Calculations on the Zn(Ga)-Si(As) associate in zinc-blende GaAs (space group F-43m) (charge -1, spin 1/2, about C3v symmetry, nucleus: As with 4 Ga at 2.45 to 2.46 Å, 8.05 Å from the atom with the most spin, mean of 3 alike) with HSE (remark: the isotropic part lacks core polarization; in a test radical the isotropic part was over 25% off the all-electron value) yield a ⁷⁵As principal hyperfine coupling constant of smallest magnitude of 4.06 MHz, an intermediate-magnitude principal value of the ⁷⁵As hyperfine tensor of 4.49 MHz and an arsenic-75 hyperfine tensor eigenvalue with the largest absolute value of 18.5 MHz.